formula & symmetry & theory & hole effective mass along the c axis [mₑ] & hole mass along the b-axis [mₑ] & hole mass along the a-axis [mₑ] \\
\hline
Ba$_2$SiSe$_4$ & Ama2 & r²SCAN+rVV10 & 1.7 & 1.8 & 1.9 \\